Calculated properties

## Nb5Sb4 in I4/m, (120) surface
r2SCAN+rVV10 results
E_vac − EF: 4.67 eV

## rhombohedral InPd4Mn2Sb(11-20) surface in R-3m, rhombohedral
r²SCAN results
E_vac − EF: 4.42 eV

## tetragonal Nb3P(110) surface in I-4, tetragonal
r²SCAN results
E_vac − EF: 3.51 eV

## orthorhombic GaV5C2(015) surface in Immm, orthorhombic
r2SCAN+rVV10 results
E_vac − EF: 3.92 eV